At the r2SCAN+rVV10 level, RbBeP (rubidium beryllium phosphide) in Pnma, orthorhombic shows an electron DOS mass m_de of 3.4 m0, a N_C (300 K) of 1.6e+20 cm^-3, an energy separation between the two lowest conduction bands of 0.00 eV, a m_h* of 0.54 m0, a hole density-of-states effective mass of 4.8 m0 and a 300 K effective density of valence-band states N_V of 2.6e+20 cm^-3.
At the r2SCAN level, Mg2Ni2RhZn5 in P4/mbm shows a hyperbolic window width of 0.00 eV and a mean imaginary part of the interband dielectric function from 800 to 2500 nm of 29.